Calculated properties

Within r2SCAN, the Al_{Zr}-Sc_{Hf} associate in monoclinic hafnium zirconium oxide (HfZrO4) in Pc, #7 (long-range-ordered alloy) (remark: Al_Zr–Sc_Hf(+2) can rearrange into a lower defect; the host may rearrange around Al_Zr–Sc_Hf(+2); Al_Zr–Sc_Hf can rearrange into a lower defect; the host may rearrange around Al_Zr(+1); the host may rearrange around Sc_Hf(+1)) is found to have a pairing energy (positive if bound) for Al_{Zr}⁺¹ + Sc_{Hf}⁺¹ ⇌ (Al_{Zr}–Sc_{Hf})⁺² of 0.71 eV.
The C_{O}-Ti_{Hf} associate in monoclinic HfO2 in P2_1/c, #14 was studied in HSE06, where its pairing energy (positive if bound) for C_{O}⁺⁴ + Ti_{Hf}⁰ ⇌ (C_{O}–Ti_{Hf})⁺⁴ equals 0.77 eV, its pairing energy (positive if bound) for C_{O}⁺² + Ti_{Hf}⁰ ⇌ (C_{O}–Ti_{Hf})⁺² equals 1.74 eV and its pairing energy (positive if bound) for C_{O}⁻² + Ti_{Hf}⁰ ⇌ (C_{O}–Ti_{Hf})⁻² equals 0.70 eV.
The Ga_{Zr}-Hf_{Zr} associate in monoclinic ZrO2 in P2_1/c, #14 was studied in HSE06 (remark: the host may rearrange around Ga_Zr–Hf_Zr(+2); the host may rearrange around Ga_Zr(+2)), where its pairing energy (positive if bound) for Ga_{Zr}⁺² + Hf_{Zr}⁰ ⇌ (Ga_{Zr}–Hf_{Zr})⁺² equals -0.01 eV.
The Hf_{In}-Li_{Zn} associate in monoclinic indium gallium zinc oxide (InGaZnO4) in P2/m, #10 (long-range-ordered alloy) was studied in PBE0, where its pairing energy (positive if bound) for Hf_{In}⁺¹ + Li_{Zn}⁺¹ ⇌ (Hf_{In}–Li_{Zn})⁺² equals -0.03 eV, its pairing energy (positive if bound) for Hf_{In}⁺¹ + Li_{Zn}⁰ ⇌ (Hf_{In}–Li_{Zn})⁺¹ equals 0.11 eV and its pairing energy (positive if bound) for Hf_{In}⁺¹ + Li_{Zn}⁻¹ ⇌ (Hf_{In}–Li_{Zn})⁰ equals 0.48 eV.
The H_{i}-H_{i} associate in diamond cubic Si in Fd-3m, #227 was studied in HSE06, where its pairing energy (positive if bound) for EF at the VBM equals 0.42 eV, its pairing energy (positive if bound) for EF at midgap equals 1.57 eV, its pairing energy (positive if bound) for EF at the CBM equals 1.32 eV and its pairing energy (positive if bound) for neutral defects equals 2.32 eV.
Within HSE06, the P_{Ge}-V_{Ge} associate in zinc blende SiGe in F-43m, #216 (long-range-ordered alloy) (remark: P_Ge–v_Ge(-1) can rearrange into a lower defect; the host may rearrange around P_Ge–v_Ge(-1); P_Ge–v_Ge can rearrange into a lower defect; v_Ge(-2) can rearrange into a lower defect) is found to have a pairing energy (positive if bound) for P_{Ge}⁺¹ + V_{Ge}⁻² ⇌ (P_{Ge}–V_{Ge})⁻¹ of 1.13 eV.
The Cl_{S}-Ta_{Mo} associate in 2H-MoS2 was studied in HSE06, where its pairing energy (positive if bound) for EF at the VBM equals 0.68 eV, its pairing energy (positive if bound) for EF at midgap equals 0.68 eV, its pairing energy (positive if bound) for EF at the CBM equals 0.20 eV and its pairing energy (positive if bound) for neutral defects equals 1.57 eV.
The La_{Ca}-La_{Ca} associate in fluorite CaF2 was studied in PBE0, where its pairing energy (positive if bound) for La_{Ca}⁺¹ + La_{Ca}⁺¹ ⇌ (La_{Ca}–La_{Ca})⁺² equals -0.56 eV, its pairing energy (positive if bound) for La_{Ca}⁰ + La_{Ca}⁺¹ ⇌ (La_{Ca}–La_{Ca})⁺¹ equals 0.40 eV and its pairing energy (positive if bound) for La_{Ca}⁰ + La_{Ca}⁰ ⇌ (La_{Ca}–La_{Ca})⁰ equals 1.02 eV.
Within HSE06, the Si_{C}-F_{i} associate in 4H-SiC in P6_3mc, #186 is found to have a pairing energy (positive if bound) for Si_{C}⁺¹ + F_{i}⁺¹ + h⁺ ⇌ (Si_{C}–F_{i})⁺³ of 2.43 eV, a pairing energy (positive if bound) for Si_{C}⁰ + F_{i}⁺¹ ⇌ (Si_{C}–F_{i})⁺¹ of 1.52 eV and a pairing energy (positive if bound) for Si_{C}⁰ + F_{i}⁻¹ ⇌ (Si_{C}–F_{i})⁻¹ of 0.29 eV.
Within r2SCAN, the Sn_{Ga}-Te_{As} associate in zinc blende GaAs in F-43m, #216 is found to have a pairing energy (positive if bound) for Sn_{Ga}⁺¹ + Te_{As}⁺¹ ⇌ (Sn_{Ga}–Te_{As})⁺² of -0.47 eV.
The Ge_{Si}-Mg_{Si} associate in α-quartz SiO2 was studied in PBE0 (remark: the host may rearrange around Mg_Si(0)), where its pairing energy (positive if bound) for Ge_{Si}⁰ + Mg_{Si}⁰ ⇌ (Ge_{Si}–Mg_{Si})⁰ equals 0.23 eV.
Within r2SCAN, the Li_{Ga}-Sn_{Ga} associate in hexagonal GaN is found to have a pairing energy (positive if bound) for Li_{Ga}⁰ + Sn_{Ga}⁺¹ ⇌ (Li_{Ga}–Sn_{Ga})⁺¹ of 0.26 eV, a pairing energy (positive if bound) for Li_{Ga}⁻¹ + Sn_{Ga}⁺¹ ⇌ (Li_{Ga}–Sn_{Ga})⁰ of 0.64 eV and a pairing energy (positive if bound) for Li_{Ga}⁻² + Sn_{Ga}⁺¹ ⇌ (Li_{Ga}–Sn_{Ga})⁻¹ of 0.98 eV.
The C_{O}-S_{O} associate in β-Ga2O3 was studied in r2SCAN (remark: C_O–S_O(+4) may not be converged; the host may rearrange around C_O–S_O(+4)), where its pairing energy (positive if bound) for C_{O}⁺⁴ + S_{O}⁰ ⇌ (C_{O}–S_{O})⁺⁴ equals -0.71 eV.
O on As's site next to a vacancy of Al in zinc-blende AlAs in F-43m was studied in HSE06 (remark: v_Al can rearrange into a lower defect), where its pairing energy (positive if bound) for O_{As}⁺¹ + V_{Al}⁰ ⇌ (O_{As}–V_{Al})⁺¹ equals 1.42 eV, its pairing energy (positive if bound) for O_{As}⁺¹ + V_{Al}⁻¹ ⇌ (O_{As}–V_{Al})⁰ equals 2.01 eV, its pairing energy (positive if bound) for O_{As}⁺¹ + V_{Al}⁻² ⇌ (O_{As}–V_{Al})⁻¹ equals 2.33 eV and its pairing energy (positive if bound) for O_{As}⁺¹ + V_{Al}⁻³ ⇌ (O_{As}–V_{Al})⁻² equals 2.64 eV.
The Sn_{In}-Sn_{In} associate in cubic In2O3 was studied in r2SCAN, where its pairing energy (positive if bound) for Sn_{In}⁺¹ + Sn_{In}⁺¹ ⇌ (Sn_{In}–Sn_{In})⁺² equals -0.42 eV.
Within HSE06, the Te_{Sb}-V_{Sb} associate in zinc blende GaSb (remark: the host may rearrange around Te_Sb–v_Sb(+2); Te_Sb–v_Sb can rearrange into a lower defect; v_Sb can rearrange into a lower defect) is found to have a pairing energy (positive if bound) for EF at the VBM of 0.04 eV.